Crystal, System, Theory, Remark, Result
freestanding SnO2 thin film with (100) surfaces and 2 cation layers derived from the orthorhombic α-PbO2-type structure (Pbcn), "Miller indices referred to a 4.7 × 5.7 × 5.2 Å cell, clean surface", r2SCAN+rVV10, not checked against measurements; the k-mesh can miss a band edge, "electron affinity (from the bulk band edge, mean of both faces) 6.67 eV"
"free-standing rs-ZnO(100) (bulk space group Fm-3m, thickness of 8 cation layers)", "2×2 slab model with a 36 Å² cross section, 4 H2O added to each of its two faces", r2SCAN+rVV10, not checked against measurements; sensitive to the arrangement of H; the k-mesh can miss a band edge, "electron affinity (from the bulk band edge, mean of both faces) 4.28 eV"
a free-standing (011) film of 8 cation layers cut from polar orthorhombic (Pca21) HfO2, "polar axis c, 1×2 cell, with 3 × (OH⁻ added on the positive face and H⁺ added on the negative face) per 74 Å² cell", one-shot HSE06 on r2SCAN+rVV10 orbitals and geometries, not checked against measurements; it may have no barrier to the lower form; sensitive to the arrangement of H; only metastable; the k-mesh can miss a band edge, "electron affinity (from the bulk band edge, polarization's positive face) 1.38 eV; electron affinity (from the bulk band edge, polarization's negative face) 1.22 eV"
a free-standing (101) film of 6 cation layers cut from anatase (I41/amd) TiO2, "2×1 cell, bare, doped with 1 Si for Ti per 39 Å² cell, dopants in the middle layers", one-shot HSE06 on r2SCAN+rVV10 orbitals and geometries, not checked against measurements; one-shot gaps come out too wide in this compound; the k-mesh can miss a band edge, electron affinity (mean of both faces) 4.17 eV; calculated band gap (counting any surface states) 4.1 eV
a free-standing (10-10) film of 6 cation layers cut from wurtzite (P63mc) GaN, "2×1 cell, bare", one-shot HSE06 on r2SCAN+rVV10 orbitals and geometries, not checked against measurements; the k-mesh can miss a band edge, "electron affinity (from the bulk band edge, mean of both faces) 3.44 eV"
freestanding TiO2 thin film with (110) surfaces and 4 cation layers derived from the orthorhombic α-PbO2-type structure (Pbcn), "indexed with a = 4.5 Å, b = 5.5 Å, c = 4.9 Å, coverage of 2 H2O per 35 Å² on each surface", one-shot HSE06 on r2SCAN+rVV10 orbitals and geometries, not checked against measurements; sensitive to the arrangement of H; one-shot gaps come out too wide in this compound; the k-mesh can miss a band edge, electron affinity (mean of both faces) 3.83 eV; calculated band gap (counting any surface states) 4.8 eV
isolated slab with 7 metal-atom layers built from bulk P42/nmc Hf0.5Zr0.5O2 in the (112) orientation, "hkl relative to a 3.6 Å × 3.6 Å × 5.2 Å cell, alternating Hf and Zr cation planes, unpassivated", one-shot HSE06 on r2SCAN+rVV10 orbitals and geometries, not checked against measurements; it may have no barrier to the lower form; only metastable; the k-mesh can miss a band edge, "electron affinity (from the bulk band edge, face with the higher vacuum level) 1.91 eV; electron affinity (from the bulk band edge, face with the lower vacuum level) 1.78 eV"
freestanding GeO2 thin film with (100) surfaces and 6 cation layers derived from the orthorhombic α-PbO2-type structure (Pbcn), "indexed with a = 4.3 Å, b = 5.3 Å, c = 4.8 Å, coverage of 3 H2O per 25 Å² on each surface", one-shot HSE06 on r2SCAN+rVV10 orbitals and geometries, not checked against measurements; some molecules are loosely bound and turn easily; sensitive to the arrangement of H; the k-mesh can miss a band edge, "electron affinity (from the bulk band edge, face with the higher vacuum level) 4.26 eV; electron affinity (from the bulk band edge, face with the lower vacuum level) 4.17 eV"
a free-standing (011) film of 6 cation layers cut from polar orthorhombic (Pca21) ZrO2, "polar axis c, bare", HSE06 on r2SCAN+rVV10 geometries, not checked against measurements; it may have no barrier to the lower form; only metastable; the k-mesh can miss a band edge, "electron affinity (from the bulk band edge, polarization's positive face) 1.11 eV; electron affinity (from the bulk band edge, polarization's negative face) 2.28 eV"